Compound  Symmetry  Theory  V/N [Å³ per atom]
Nb3TiSi2Sn2  P-6m2, hexagonal  GGA-PBEsol  18.6